| Crystal | Theory | Computed band gap [eV] |
|---|---|---|
| chalcopyrite BCuSe2 | DD-RSH-CAM with spin-orbit coupling | 2.59 |